DFT results

Formula  Symmetry  System  Theory  Result
AlNi<sub>2</sub>PtSc<sub>4</sub>  R-3m, #166  -  r²SCAN+SOC  density of states within about 0.2 eV of the Fermi energy 0.624 states/eV per atom
Al<sub>5</sub>Fe  P-62m, #189  -  PBEsol+SOC  density of states within about 0.2 eV of the Fermi energy 0.554 states/eV per atom; maximum atom-resolved spin moment 0.009 μB
ScNiBi2  P4/nmm  at 0.5 GPa  r²SCAN  density of states within about 0.2 eV of the Fermi energy 0.586 states/eV per atom
La2Ni4CoSi3  P-4m2  +5.4% shear strain between [100] and [001]  r²SCAN  density of states within about 0.2 eV of the Fermi energy 0.724 states/eV per atom; spin polarization ratio near the Fermi energy -16.48 %; maximum atom-resolved spin moment 1.941 μB; energy relative to the unstrained structure 10.48 meV/atom; τ 3.843 GPa
B2 MnNi  Pm-3m, #221  (001) plane strained biaxially by +1%, remaining dimensions unchanged  OFR2  density of states within about 0.2 eV of the Fermi energy 0.713 states/eV per atom; mean Fermi speed 3.369 10⁵ m/s; spin polarization ratio near the Fermi energy -55.20 %; maximum atom-resolved spin moment 3.642 μB; energy relative to the unstrained structure 1.455 meV/atom; mean in-plane normal stress in the tension-positive convention 2.839 GPa
InV<sub>5</sub>C<sub>2</sub>  Immm, #71  keeping the V<sub>5</sub>AlC<sub>2</sub> lattice  HSE  density of states within about 0.2 eV of the Fermi energy 0.305 states/eV per atom
Pb2RuTaO6  P4/mmm  +1% biaxial strain in the (110) plane  OFR2  density of states within about 0.2 eV of the Fermi energy 0.247 states/eV per atom; spin polarization ratio near the Fermi energy -71.44 %; maximum atom-resolved spin moment 0.750 μB
NiAuAg3In  P-6m2  on the lattice of NiAuCu3In  DFT-LDA  density of states within about 0.2 eV of the Fermi energy 0.331 states/eV per atom
In<sub>4</sub>Ir<sub>5</sub>Hf  P4/mmm, #123  -  OFR2  density of states within about 0.2 eV of the Fermi energy 0.294 states/eV per atom
CuSiP2  I-42d  -2.4% uniaxial strain along [100]  GGA-PBEsol  density of states within about 0.2 eV of the Fermi energy 0.508 states/eV per atom; energy relative to the unstrained structure -0.360 meV/atom; uniaxial normal stress (compression negative) 0.069 GPa
Ag2AuSb4  C2/m  -  optB88-vdW  density of states within about 0.2 eV of the Fermi energy 0.518 states/eV per atom
AlB2-type TiB2  P6/mmm  +2.4% uniaxial strain along [11-20]  BLYP  density of states within about 0.2 eV of the Fermi energy 0.151 states/eV per atom; mean Fermi speed 4.160 10⁵ m/s; energy relative to the unstrained structure 8.653 meV/atom; uniaxial normal stress (compression negative) 13.05 GPa
CoW<sub>5</sub>  Cmmm, #65  -  HSE  density of states within about 0.2 eV of the Fermi energy 0.379 states/eV per atom; spin polarization ratio near the Fermi energy 18.92 %; maximum atom-resolved spin moment 2.075 μB
CuRu<sub>5</sub>W<sub>2</sub>  Amm2, #38  -  HSE  density of states within about 0.2 eV of the Fermi energy 0.524 states/eV per atom; G<sub>Hill</sub> 157.9 GPa; aggregate Young's modulus Y (VRH) 408.2 GPa; ν<sub>H</sub> 0.292; longitudinal wave speed c<sub>L</sub> in a polycrystal 6.142 km s⁻¹; polycrystalline transverse sound velocity 3.329 km s⁻¹
SrCa3Mg4  P4/mmm  -  PBEsol+U  density of states within about 0.2 eV of the Fermi energy 0.881 states/eV per atom
SnTl<sub>4</sub>Ca<sub>5</sub>  P4/mmm, #123  -  r²SCAN+SOC  density of states within about 0.2 eV of the Fermi energy 0.476 states/eV per atom